Compound	System	Functional	Remark	Result
aqueous-phase H2O2 oxidation of the Si-H bond in SiH2(OH)-H	3 further explicit waters, etchant at 1 mol/L, an alternative to the lowest path found, multistep oxidation	PBE0-D3(BJ)/SMD//B3LYP-D4	this method missed its lab check	effective activation Gibbs energy at 25 °C (maximum rise above the lowest preceding minimum, reactants included) 106.5 kJ mol⁻¹
wet-chemical scission of the titanium silicate model compound Ti(OSiH3)2(OH)–OSiH3 at its Ti–O bond by aqueous H2O2 along a pathway that conserves the O–O bond	3 further explicit waters, etchant at 1 mol/L, a path on which the metal first binds the new group	LC-ωPBE-D3(BJ)/SMD//B3LYP-D4	this method missed its lab check; the metal has fewer neighbors than in many solids, so may react far more easily than its film; the metal may hold too few waters; ωB97M-V's barriers on metals are below measured ones; forms with a further bridge, which can be much lower, were left out	effective activation Gibbs energy at 25 °C (maximum rise above the lowest preceding minimum, reactants included) 46.7 kJ mol⁻¹; log10 of the pseudo-first-order Eyring rate constant per bond in s⁻¹ at 25 °C and 1 mol/L etchant 4.6